{"formula": "Si16BC14N", "sg": "No. 1", "xc": "HSE06", "remark": "or more", "largest eigenvalue of the HSE06 hole effective mass tensor [m_0]": 50}